Computed values

Crystal	Symmetry	Functional	Result	expt.
Sn3Cu5Ag7Sb	Pmm2, orthorhombic	SevenNet-l3i5 (machine-learned potential)	arithmetic mean of the Voigt and Reuss shear moduli 12.04 GPa; aggregate Young's modulus Y (VRH) 34.49 GPa; VRH Poisson's ratio 0.432; polycrystalline longitudinal sound velocity 3.332 km s⁻¹; aggregate shear-wave velocity VS 1.149 km s⁻¹; Debye temperature from elastic wave velocities 149.4 K	-
NaBiTi2O6	P4mm	PBE	arithmetic mean of the Voigt and Reuss shear moduli 21.65 GPa; aggregate Young's modulus Y (VRH) 58.23 GPa; ΔE relative to R3 -7.32 meV per atom; VRH Poisson's ratio 0.345	-
PdNiSi	F-43m, cubic	PET-OMat-S (machine-learned potential)	arithmetic mean of the Voigt and Reuss shear moduli 35.30 GPa; aggregate Young's modulus Y (VRH) 98.59 GPa; C11 190.2 GPa; C12 142.5 GPa; C44 45.93 GPa; VRH Poisson's ratio 0.396	-
Cd3SeTe2	I-4m2	LDA	arithmetic mean of the Voigt and Reuss shear moduli 15.44 GPa; aggregate Young's modulus Y (VRH) 41.96 GPa; C11 75.77 GPa; C12 30.94 GPa; C13 43.41 GPa	-
NiMg2	I4/mcm, tetragonal	LDA	arithmetic mean of the Voigt and Reuss shear moduli 34.11 GPa; aggregate Young's modulus Y (VRH) 88.39 GPa; ΔE relative to P6222 2.88 meV per atom; VRH Poisson's ratio 0.296; polycrystalline longitudinal sound velocity 5.642 km s⁻¹; aggregate shear-wave velocity VS 3.040 km s⁻¹	-
face-centered cubic Cu	-	PET-OMat-S (machine-learned potential)	arithmetic mean of the Voigt and Reuss shear moduli 48.91 GPa; aggregate Young's modulus Y (VRH) 131.9 GPa; C11 177.8 GPa; C12 128.8 GPa; C44 77.50 GPa; VRH Poisson's ratio 0.349	shear modulus = 45 GPa (fcc), Young's modulus = 125 GPa (fcc), C11 = 168.3 GPa (single crystal, 298 K), C12 = 121 GPa (single crystal, 300 K), C44 = 75.4 GPa (fcc), Poisson's ratio = 0.35 (annealed)
PbZnNa2O4	C2221, orthorhombic	MACE-MPA-0+D3(BJ) (machine-learned potential)	arithmetic mean of the Voigt and Reuss shear moduli 17.42 GPa; aggregate Young's modulus Y (VRH) 47.61 GPa	-
ZnGeN2	R3m	PBEsol	arithmetic mean of the Voigt and Reuss shear moduli 77.83 GPa; aggregate Young's modulus Y (VRH) 201.4 GPa; C11 285.6 GPa; C12 120.6 GPa; C13 83.68 GPa; C33 317.7 GPa	-